First-principles data

## amorphous InGaZnO4 with a low mass density of 5.24 g cm⁻³, O atom (bonded to 2 In and 1 Zn; 2.28 Å from the defect) at interstitial H (charge +1; as a hydroxyl; nearest metals In at 2.6 Å, In at 2.7 Å, In at 2.7 Å, Zn at 2.7 Å and Zn at 3.6 Å)
r2SCAN meta-GGA results
remark: such values missed their lab check; a learned potential made the glass
quadrupole coupling C_Q of ¹⁷O: 3.21 MHz
field-gradient asymmetry η: 0.47